According to ωB97M-V//ωB97X-D3(BJ), the SiF$_3$ + GeH$_3$F abstraction channel of the gas-phase SiF$_4$ + GeH$_3$ reaction has a 298 K reaction enthalpy of 156.6 kJ mol⁻¹, a Gibbs free energy of reaction at 100 °C and 1 bar of 148.6 kJ mol⁻¹, a Gibbs free energy of reaction at 200 °C and 1 bar of 146.5 kJ mol⁻¹, a Gibbs free energy of reaction at 300 °C and 1 bar of 144.5 kJ mol⁻¹ and a Gibbs free energy of reaction at 400 °C and 1 bar of 142.5 kJ mol⁻¹. According to PW6B95-D3(BJ)//ωB97X-D3(BJ), the gas-phase reaction Hf(N(CH3)2)3Cp + SiH(NH2)3 → HfH(N(CH3)2)3 + Si(NH2)3(cyclo[CHCHCHCHCH]) (second reactant: a molecular model of a hydride on nitride; surface modeled: silicon nitride) (remark: not checked against measurements) has a 298 K reaction enthalpy of 160.0 kJ mol⁻¹. According to CCSD(T)//ωB97X-D3(BJ), the gas-phase protolysis Hf(OH)3F + H2O → Hf(OH)4 + HF (remark: the same calculation in ωB97M-V missed its lab check on transition metals' reaction enthalpies) has a 298 K reaction enthalpy of 51.6 kJ mol⁻¹. According to r²SCAN-D4//ωB97X-D3(BJ), the gas-phase protolysis Ti(N(CH3)2)2Cl2 + HI → Ti(N(CH3)2)Cl2I + HN(CH3)2 (remark: the same calculation in ωB97M-V missed its lab check on transition metals' reaction enthalpies) has a 298 K reaction enthalpy of -40.7 kJ mol⁻¹. According to ωB97M-V//ωB97X-D3(BJ), the bimolecular gas-phase abstraction step F + SiH$_3$N(CH$_3$)$_2$ → SiH$_3$N(CH$_2$)(CH$_3$) + HF has a 298 K reaction enthalpy of -179.3 kJ mol⁻¹, a Gibbs free energy of reaction at 100 °C and 1 bar of -189.4 kJ mol⁻¹, a Gibbs free energy of reaction at 200 °C and 1 bar of -192.3 kJ mol⁻¹, a Gibbs free energy of reaction at 300 °C and 1 bar of -195.4 kJ mol⁻¹ and a Gibbs free energy of reaction at 400 °C and 1 bar of -198.6 kJ mol⁻¹. At the PW6B95-D3(BJ)//ωB97X-D3(BJ) level, the gas-phase oxidative addition Ru(Me-amd)2(CO) + HI → RuH(Me-amd)2I(CO) (Me-amd: N,N'-dimethylacetamidinate) (remark: the same calculation in ωB97M-V missed its lab check on transition metals' reaction enthalpies; the path may end in a higher isomer of the product) shows a 298 K reaction enthalpy of -82.4 kJ mol⁻¹. According to r²SCAN-D4//ωB97X-D3(BJ), the gas-phase formation of SiClF$_3$ and SiF(CH$_3$)$_3$ from SiF$_4$ and SiCl(CH$_3$)$_3$ via ligand exchange (remark: not checked against measurements) has a 298 K reaction enthalpy of 14.3 kJ mol⁻¹. At the ωB97M-V//ωB97X-D3(BJ) level, Sb(N(CH$_3$)$_2$)3(g) + OH(g) → Sb(CH$_3$NCH$_2$)(N(CH$_3$)$_2$)2(g) + H$_2$O(g) shows a 298 K reaction enthalpy of -115.1 kJ mol⁻¹, a Gibbs free energy of reaction at 100 °C and 1 bar of -122.6 kJ mol⁻¹, a Gibbs free energy of reaction at 200 °C and 1 bar of -124.8 kJ mol⁻¹, a Gibbs free energy of reaction at 300 °C and 1 bar of -127.1 kJ mol⁻¹ and a Gibbs free energy of reaction at 400 °C and 1 bar of -129.4 kJ mol⁻¹. According to CCSD(T)//ωB97X-D3(BJ), the bimolecular gas-phase abstraction step H + Al(C$_2$H$_5$)$_3$ → Al(C$_2$H$_4$)(C$_2$H$_5$)$_2$ + H$_2$ has a 298 K reaction enthalpy of -72.6 kJ mol⁻¹. At the PBE0-D3(BJ)//ωB97X-D3(BJ) level, the gas-phase oxidative addition Ir(Me-amd)(CO)2 + SiH2Cl2 → Ir(Me-amd)(SiH2Cl)Cl(CO)2 (Me-amd: N,N'-dimethylacetamidinate) (remark: the same calculation in ωB97M-V missed its lab check on transition metals' reaction enthalpies; the path may end in a higher isomer of the product) shows a 298 K reaction enthalpy of -44.3 kJ mol⁻¹. At the PW6B95-D3(BJ)//ωB97X-D3(BJ) level, the gas-phase protolysis NbH3Cp2 + HCOOH → NbH3(HCOO)Cp + CpH (remark: the same calculation in ωB97M-V missed its lab check on transition metals' reaction enthalpies) shows a 298 K reaction enthalpy of 103.2 kJ mol⁻¹. At the PW6B95-D3(BJ)//ωB97X-D3(BJ) level, the gas-phase oxidative addition of CH$_4$ to Ru(PF$_3$)$_4$ to form RuH(CH$_3$)(PF$_3$)$_4$ (remark: the same calculation in ωB97M-V missed its lab check on transition metals' reaction enthalpies) shows a 298 K reaction enthalpy of -53.6 kJ mol⁻¹. At the ωB97M-V//ωB97X-D3(BJ) level, the gas-phase formation of MoH$_4$ and AlH$_2$Cl from MoH$_3$Cl and AlH$_3$ via ligand exchange (remark: not checked against measurements) shows a 298 K reaction enthalpy of -6.1 kJ mol⁻¹, a Gibbs free energy of reaction at 100 °C and 1 bar of -5.0 kJ mol⁻¹, a Gibbs free energy of reaction at 200 °C and 1 bar of -4.7 kJ mol⁻¹, a Gibbs free energy of reaction at 300 °C and 1 bar of -4.3 kJ mol⁻¹ and a Gibbs free energy of reaction at 400 °C and 1 bar of -3.9 kJ mol⁻¹. According to PW6B95-D3(BJ)//ωB97X-D3(BJ), SiH(CH$_3$)$_3$ + PH$_3$ → CH$_3$Si(CH$_3$)$_2$PH$_2$ + H$_2$ (gas-phase protonolysis) has a 298 K reaction enthalpy of -11.3 kJ mol⁻¹. At the r²SCAN-D4//ωB97X-D3(BJ) level, the gas-phase abstraction Co(acac)2 + OH → Co(CH3C(O)CHC(CH2)O)(acac) + H2O (acac: acetylacetonate) (remark: the same calculation in ωB97M-V missed its lab check on transition metals' reaction enthalpies) shows a 298 K reaction enthalpy of -111.3 kJ mol⁻¹. According to PBE0-D3(BJ)//ωB97X-D3(BJ), NbF$_5$ + PH$_3$ → Nb(PH$_2$)F$_4$ + HF (gas-phase protonolysis) (remark: the same calculation in ωB97M-V missed its lab check on transition metals' reaction enthalpies) has a 298 K reaction enthalpy of 108.2 kJ mol⁻¹.